optB88-vdW//r2SCAN+rVV10 gives the reaction O-H* + Hf(MeCp)2Me(OMe) → O-Hf(MeCp)2Me* + MeOH (Hf(MeCp)2Me(OMe) = methoxo(methyl)bis(methylcyclopentadienyl)hafnium) at a full inhibitor layer of (dimethylamino)trimethylsilane (bound by SiMe3(NMe2) + H* → SiC3H9* + C2H7N; 2.8 per nm²) on amorphous SiO2 with 4.1 OH/nm² (1.45 nm² cell) (remark: not checked against measurements; a higher saddle may lie on the way; one patch of a glass that a learned potential made; the slab has a lower form) an energy of the transition state with respect to the separated reactants of 2.15 eV, a surface reaction barrier starting from the adsorbed state of 3.12 eV and a ΔE_TS = E_TS(with inhibitor) − E_TS(without inhibitor), best site on each surface of 3.32 eV. PBEsol with a finer k-mesh on r2SCAN+rVV10 geometries predicts that a shorted capacitor of tetragonal (P4mm) PbTiO3 (001) between Ni-ended NiAl(001) electrodes (17 cation planes thick, ending in TiO2, CsCl-type NiAl strained to fit the film, abrupt single-domain model) (remark: the same calculation in HSE06 missed its lab check; carriers spilled into the film in r2SCAN+rVV10, so barriers and fields reflect a pinned band edge, not the interface) has an electron Schottky barrier height with polarization pointing away from the interface of 0.61 eV, a Schottky barrier for electrons Φ_Bn (P toward the contact) of -0.37 eV, a p-type Schottky barrier with polarisation pointing away from the interface of 1.03 eV and a hole Schottky barrier height with polarization pointing toward the interface of 2.01 eV. HISS predicts that N-doped amorphous In-Zn-O (one N_O, In:Zn = 2:1) (at an O site originally bonded to In at 2.09 Å, In at 2.22 Å, In at 2.25 Å, Zn at 2.47 Å) (remark: a learned potential made the glass; not checked against measurements, and a related check on crystals missed; a single hole may be bound too weakly; one site in one model) has a (+/0) thermodynamic transition level below the conduction band edge of -0.67 eV and a (+/0) thermodynamic transition level above the valence band edge of 3.42 eV. r2SCAN ΔSCF gives a Ga atom (with a share of the trapped electrons; neighbours O at 1.85, 2.01 and 2.08 Å; nearest metal Zn at 2.57 Å; 1.59 Å from the defect) at an O vacancy holding one H (charge -1; as H on metal; the missing O was bonded to 1 In, 1 Ga and 1 Zn; nearest metals Zn at 1.5 Å, Ga at 1.6 Å, In at 2.4 Å, Ga at 3.1 Å and Zn at 3.3 Å) in amorphous In-Ga-Zn-O (In:Ga:Zn = 1:3:2) (remark: not checked against measurements; a learned potential made the glass; the structure isn't a minimum in HSE06; metals trap two of the electrons, and in HSE06 such forms are almost never as stable as charge +1; without the cell's charged background, about 0.2 eV higher per unit of positive charge) a Ga 2p BE shift vs. mean Ga BE of the defect-free film of -0.49 eV. transition-state theory on PBE0-D3(BJ) predicts that the gas-phase reaction TaMe5 + NH3 → TaMe4(NH2) + CH4 (remark: not checked against measurements; the barrier from the reactants' complex may be much higher) has a common logarithm of the pseudo-unimolecular rate constant in s⁻¹ at 200 °C with the co-reactant at 100 Pa of -1.6, a common logarithm of the pseudo-unimolecular rate constant in s⁻¹ at 300 °C with the co-reactant at 100 Pa of -0.9 and a common logarithm of the pseudo-unimolecular rate constant in s⁻¹ at 400 °C with the co-reactant at 100 Pa of -0.4. optB88-vdW//rev-vdW-DF2 predicts that cyclo[CCHCH2CHCHCHCHCH] adsorbed on Cu(111) (remark: the same calculation in rev-vdW-DF2 missed its lab check) has a ΔE_f [CH4(g)/H2(g) reference] of 9.69 eV. r2SCAN+rVV10 predicts that the etch step (*N)SnF3 + HF(g) → *NH + SnF4(g) (HF breaking the last Sn-N back bond; once the site has reacted with 2 HF; Sn in place of the reacting Si atom; the site also has a dative bond to *NH; the site also has a dative bond to *NH2) on NH2/NH-terminated β-Si3N4(0001) (6.0 NH2/nm², 6.0 NH/nm²) (1.50 nm² cell) (remark: not checked against measurements) has an adsorption energy of the pre-reaction complex (negative if exothermic) of -0.76 eV, a ΔE_rxn with reactants and products at infinite separation of 1.44 eV, a ΔE_r for the most favorable site identified (isolated reactants → isolated products) of 1.31 eV, an adsorbed product complex energy with respect to the isolated reactants of -1.36 eV and a desorption energy E_des of the volatile product of 2.80 eV. LAK on r2SCAN geometries gives an O atom (bonded to 4 In; 3.54 Å from the defect) at interstitial H (charge +1; as a hydroxyl; nearest metals In at 2.4 Å, In at 2.4 Å, In at 2.8 Å, In at 2.9 Å and In at 3.3 Å) in glassy In2O3 (remark: such values missed their lab check; a learned potential made the glass) a ¹⁷O quadrupolar coupling constant C_Q of -1.99 MHz.